Within DFT (PBEsol), a neutral lithium-site vacancy (VLi) in LiHfPtAl [F-43m, No. 216] (32-atom cell) is found to have a theoretical widest gap near the Fermi level of 1.258 eV and a theoretical gap between filled and empty levels of 0.000 eV.

Within r²SCAN+D3(BJ), a nitrogen substitutional on sulfur (NS) (site 2 of 2) in SeS [P212121, No. 19] (1 in 16) is found to have a substitution energy of 2.5 eV.

Cs3KRb2S6 [Imm2] was studied in MACE-MPA-0 (machine-learned potential), where its volume equals 41 Å³/atom.

A (010) film of Ba3In2Bi4 (about 7 Å thick (on the ordered crystal's own axes), with Tl for the outermost In) was studied in DFT (r2SCAN), where its work function equals 3.4 eV.